Simulation summary

trigonal ordered LaPtSb₀.₅P₀.₅ (P3m1), neutral Sb antisite on the P site, 24-atom supercell, elemental reference states by vdW-DF3-opt1 (remark: doubtful: it includes the strain energy of another functional's geometry) => formation energy E_f 0.28 eV
rhombohedral CaRuPd₂Ga₄ (R3̄m), Sr substituting for Ca, 1 in every 4 substituted by TM (remark: doubtful: it includes the strain energy of another functional's geometry) => substitution energy E_sub 0.01 eV
monoclinic ordered Ba₀.₅Sr₁.₅GeAs₂ (P2₁) by HSEsol => optical absorption threshold at 10 per micron 1.665 eV, reflectance R at λ = 589 nm 35.47 %, index of refraction at 589 nm 3.665, Im(ñ) at 589 nm 0.976, index of refraction at 193 nm 1.508, Im(ñ) at 193 nm 2.014
Ca5GaGe2 (I4/mcm), Si substituting for Ge, 1 in 8 by r2SCAN => N(E) within ~0.4 eV of EF 0.596 states/eV per atom
trigonal Mg₂YAs₂ (P3̄m1) by PET-MAD-S 1.6 (machine-learned potential) => bulk modulus B 64 GPa
tetragonal Mg₃Ru (I4/mmm), neutral Ru antisite on the Mg site (site 2 of 3), 32-atom cell, Ru-rich growth conditions by HSE06 (remark: doubtful: it includes the strain energy of another functional's geometry) => formation energy E_f 0.86 eV
rhombohedral Ag₃TeSe₃F (R3m) by SevenNet-0 (machine-learned potential) => isotropic shear modulus μ (Hill approximation) 4.10 GPa, polycrystalline Young's modulus (Hill) 11.77 GPa, single-crystal elastic constant C11 42.66 GPa, single-crystal elastic constant C12 32.48 GPa, single-crystal elastic constant C13 23.79 GPa, single-crystal elastic constant C33 35.48 GPa
tetragonal GaTaO₄ (I4₁md) by PBEsol (remark: without LO-TO splitting) => highest optical phonon frequency at Γ 850 1/cm
η-AuSn₄(010) surface (Ccce), film thickness 11.7 Å by SOGGA => work function φ 4.00 eV
monoclinic ordered Sn₀.₅Ge₀.₅S₀.₅Se₀.₅ (Pm) by LAK => calculated largest energy gap near the Fermi level 1.086 eV, calculated energy of the lowest unoccupied state relative to the highest occupied state 1.086 eV
ZrNiBi (Cmcm) by HSE06+D3(BJ) (remark: doubtful: it includes the strain energy of another functional's geometry) => formation energy per atom -0.43 eV/atom
monoclinic ordered Rb₀.₂₅K₀.₇₅GaH (Pm) by SevenNet-l3i5+D3(BJ) (machine-learned potential) => transverse sound velocity vt of the polycrystalline aggregate 1.961 km/s, Debye temperature derived from elastic moduli 234.6 K
tetragonal Mn₂CuGe (P4/mmm), neutral Ge vacancy, 32-atom supercell, elemental reference states by r2SCAN => formation energy E_f 2.03 eV
tetragonal SmOBr(100) surface (P4/nmm), film thickness 7.8 Å by PBEsol => surface formation energy 0.69 J/m2
triclinic TaW₅Mo₃ (P1̄), neutral Mo vacancy (site 1 of 4), simulation box of 36 atoms by r2SCAN => N(E) within ~0.4 eV of EF 0.484 states/eV per atom
tetragonal Ti₄Mn₃Fe (P4/mmm), vanadium substituting for Ti (next to 8 Mn), 1 in every 16 substituted by PBEsol => N(E) within ~0.4 eV of EF 0.962 states/eV per atom, net μ_spin per cell 0.000 μB, max. atomic spin moment ms 0.000 μB
rock-salt InSe (Fm-3m) by WC => N(E) within ~0.4 eV of EF 0.433 states/eV per atom
rhombohedral Mg₂LaZn₂Sn₂(112̄0) surface (R3̄m), film thickness 4.7 Å by MACE-MPA-0 (machine-learned potential) => surface formation energy 0.59 J/m2
tetragonal Ba₃LaAu₄ (P4/mmm), neutral Au antisite on the La site, simulation box of 32 atoms by vdW-DF => N(E) within ~0.4 eV of EF 0.736 states/eV per atom
orthorhombic SrCaAuSi₃ (Fmmm), Ag substituting for Au, 1 in every 4 substituted by r2SCAN => N(E) within ~0.4 eV of EF 0.190 states/eV per atom
EuTiO3Cl, (100) film, about 9 Å thick, with Se for the outermost O by r2SCAN => magnetic moment 1.00 μ_B/atom
monoclinic ordered In₀.₅Ga₀.₁₂₅Al₀.₃₇₅N (Cm) by r2SCAN => lattice parameter along the a axis 22.36 Å, lattice constant b 3.316 Å, c lattice constant 5.796 Å
tetragonal Co₈Ga (I4/mmm) by PBEsol => single-crystal elastic constant C13 186.4 GPa, single-crystal elastic constant C33 301.4 GPa, single-crystal elastic constant C44 153.7 GPa, max. atomic spin moment ms 1.514 μB, ν_VRH 0.304, vL (polycrystal) 6.194 km/s
CdCo2F6 (P-31m), (10-10) surface, 4.5 Å film by r2SCAN+rVV10 => max. atomic spin moment ms 2.560 μB